Calculated properties

r2SCAN gives Pt3Cu3Ga2 in Pmmm a heat of formation of -0.42 eV per atom.
PBEsol gives NiAu2In3 in P3m1 a heat of formation of 0.04 eV per atom.
r2SCAN gives rhombohedral ZrGeO4 in R-3m a heat of formation of -2.37 eV per atom.
BEEF-vdW predicts that tetragonal FeCoIn in I4mm has a heat of formation of 0.14 eV per atom.